[PET-OMAD-S (machine-learned potential)] CaLaSi2 in Cmcm: incompressibility = 54 GPa
[N12] AgPdMg₄ in P4/mmm: incompressibility = 63 GPa
[PET-OMAD-S (machine-learned potential)] CuMgP in P4/nmm: incompressibility = 93 GPa
[DFT (PBEsol)] Zn₂CdMgTe₄ in R3m: incompressibility = 43 GPa
[DFT (r2SCAN)] tetragonal hafnium oxide, at a pressure of 2.5 GPa: incompressibility = 218 GPa [lab value: HfO2 (PbCl2 type, Pnma) at ambient pressure: bulk modulus 340 GPa]
[DFT (PBEsol)] PtIr₃Mo₄ in Fmm2: incompressibility = 332 GPa
[DFT (r2SCAN)] SnCeMg in I4/mmm: incompressibility = 53 GPa
[DFT (PBEsol)] AlTi₂HfC₄ in Pmmm: incompressibility = 237 GPa